Simulation summary

formula	space group	case	theory	remark	result
KBr2Cl	Cm	-	HSE06	doubtful: it relaxed to a cell whose proportions differ from the given one's by over 8%	computed max. energy gap near EF 3.330 eV; computed HOMO-LUMO energy gap ΔEHL 3.330 eV
monoclinic Mg2N4TiZr	P2/m	neutral zirconium-site vacancy (V_Zr), simulation box of 48 atoms	mTASK	doubtful: the moment doesn't fit the electron count, so bands are partly filled on this k-mesh	M_tot per cell 3.854 Bohr magnetons; largest atomic spin magnetic moment 0.573 Bohr magnetons
monoclinic HfO8SnZn4	P2/m	nitrogen-for-oxygen substitution (N_O) (next to 2 Sn and 2 Zn), 1 out of 16	r2SCAN+D3(BJ)-ATM	-	substitution energy 4.71 eV
Ga2AlIn3N6	P1	-	HSE06	-	optical absorption threshold at 10 per micron 3.044 eV; optical reflectivity at a wavelength of 589 nm 20.22 %; refractive index n (λ = 589 nm) 2.584; optical constant k at λ = 589 nm 0.331; refractive index n (λ = 193 nm) 2.588; optical constant k at λ = 193 nm 1.044
NbCr2Pd9	P4/mmm	neutral Pd vacancy (site 3 of 4), 48-atom cell, from the pure elements	r2SCAN	-	formation energy 1.82 eV
monoclinic O4SbSc	P2_1/c	-	MACE-MPA-0 (machine-learned potential)	-	bulk elastic modulus 168 GPa
tetragonal AlV3	P4/mmm	tantalum-for-vanadium substitution (Ta_V) (9-fold site), doped with 16.7% tantalum	optB88-vdW	-	average DOS within approximately ±0.4 eV of the Fermi level 0.861 states/eV per atom
Rb3OI	P63/mmc	(11-20) surface, 11.6 Å film	HSE06	-	CBM depth below vacuum 0.96 eV
FeCuO	P4/nmm	sheet, 1 layer	LDA	not the ground state; doubtful	WF 5.49 eV
tetragonal InMg2Y3	P4/mmm	(110) surface, slab thickness = 5.3 Å	PBEsol	-	WF 3.66 eV
orthorhombic AuMg2Pt5	Pbam	neutral gold antisite on the platinum site (Au_Pt) (site 2 of 3), simulation box of 32 atoms	HSE06	-	average DOS within approximately ±0.4 eV of the Fermi level 0.556 states/eV per atom
CaPt2ZnSi	P4/nmm	neutral Pt vacancy (5-fold site), 30-atom cell, from the pure elements	optB88-vdW	doubtful: it includes the strain energy of another functional's geometry	formation energy 2.17 eV